Calculated properties

orthorhombic silver thioarsenate (space group Pmn2₁, #31), nickel at the arsenic position by r²SCAN with HSE06 band edges → unpaired electrons (charge +1) 0.00, unpaired electrons (charge 0) 1, unpaired electrons (charge -1) 2, unpaired electrons (charge -2) 3